Task: estimate the DFT (PBEsol) result for the (0001) surface of Y₂O₃ (yttrium oxide) (R3̄c) (slab thickness = 12.7 Å) (remark: doubtful: it includes the strain energy of another functional's geometry).
Answer: surface energy γ 1.48 J m⁻²
Measurements on Y2O3 (cubic, Ia-3) find a mean surface energy of 1.66 J/m² (surface enthalpy).

Q: What does revPBE give for CN₂Ta₂W (Amm2) (remark: doubtful)?
A: The near-Fermi-level density of states (DOS, window half-width ≈ 0.4 eV) is 0.140 states/eV per atom.

Q: What does PET-OMAD-S (machine-learned potential) give for Cd₄S₃Se (Cm)?
A: The mean atomic volume is 25.6 Å³ per atom.

Q: What does DFT (PBEsol) give for a N dopant on an O site (site 3 of 3) in GeO₈Sn₃ (Immm) (site fraction 1/16) (remark: doubtful)?
A: The cell spin magnetic moment is 1 Bohr magnetons and the maximum local spin moment is 0.296 Bohr magnetons.

Q: What does DFT-LDA give for C₆HfNb₃Ti₂ (C2/m)?
A: The near-Fermi-level density of states (DOS, window half-width ≈ 0.4 eV) is 0.310 states/eV per atom.

Q: What does DFT (PBE) give for RuSi₃W₂Zr₃ (Amm2)?
A: The near-Fermi-level density of states (DOS, window half-width ≈ 0.4 eV) is 0.589 states/eV per atom, the spin polarization P close to the Fermi level is 0.11 % and the maximum local spin moment is 0.128 Bohr magnetons.

Q: What does DFT-LDA give for a neutral Ga vacancy (6-fold site) in Mg2Ga3AlO8 (Imm2) (28-atom cell, from the pure elements)?
A: The E_form is 9.82 eV.

Q: What does DFT (PBE) give for Br₄Cs₄HfI₈Zr (C2/m) (remark: doubtful: it includes the strain energy of another functional's geometry)?
A: The E_form is -1.82 eV per atom.

Q: What does DFT (r2SCAN) give for the (010) surface of O₈Ti₃Zr (Cmmm) (slab thickness = 9.8 Å)?
A: The surface energy γ is 0.98 J m⁻².

Task: estimate the DFT (PBE) result for a (110) surface slab of PPbSY (~12 Å thick, indexed on the ordered crystal's axes).
Answer: computed band gap 0.00 eV

Q: What does PBE+D3(BJ) give for a neutral Ga vacancy in GaInS₂ (P6̄m2) (32-site supercell)?
A: The average outward movement of the atoms coordinating the defect site is 0.104 Å and the maximum displacement of a host atom from its unrelaxed position is 1.015 Å.

Q: What does PET-MAD-S 1.6+D3(BJ) (machine-learned potential) give for a free-standing 2D crystal of Al₂I₂P₂Zn (Fmm2) (2 monolayers)?
A: The cleavage energy is 0.30 J m⁻².

Q: What does PBE+D3 give for neutral antisite Sb on the Li sublattice (next to 3 In, 6 Li, 4 Na and 1 Sb) in InLi₄Na₂Sb (R3̄m) (pure-element reservoirs, 32-atom supercell) (remark: doubtful: it includes the strain energy of another functional's geometry)?
A: The E_form is -0.26 eV.

Q: What does SCAN give for the (100) surface of HfGeO₄ (hafnium germanate) (Cmmm) (slab thickness = 12.9 Å)?
A: The computed direct band gap is 1.792 eV.

Task: estimate the DFT (r2SCAN) result for GeSn (R3̄m) (remark: doubtful: it includes the strain energy of another functional's geometry).
Answer: E_form 0.14 eV per atom

Task: estimate the DFT-LDA result for a Sb dopant on a S site (site 1 of 3) in ZnS (zinc sulfide) (R3m) (site fraction 1/12) (remark: doubtful: the moment doesn't fit the electron count, so bands are partly filled on this k-mesh).
Answer: cell spin magnetic moment 0.556 Bohr magnetons and maximum local spin moment 0.126 Bohr magnetons